1. CoS₅Y₆ [C2/m]: DFT-r2SCAN ρλ along the worst axis 73.4 ×10⁻¹⁶ Ω m², transport spin polarization -100 %